Simulation summary

When C at an interstitial site (C_{i}) in CdI2-type silicon disulfide is calculated with the study of a defect (r²SCAN+rVV10, against HSE06's band edges), the defect formation energy for a midgap Fermi level, minimized over the allowed atomic chemical potentials is 2.46 eV and the ΔEf of the interstitial (EF at mid-gap, μ of the pure element) is 2.46 eV.

We ran the study of a defect (r²SCAN, against HSE06's band edges) on N at an interstitial site (N_{i}) in Sr5Ga6O14 (P21/c, No. 14) and found that its defect formation energy for a midgap Fermi level, minimized over the allowed atomic chemical potentials is 4.38 eV and its ΔEf of the interstitial (EF at mid-gap, μ of the pure element) is 3.35 eV.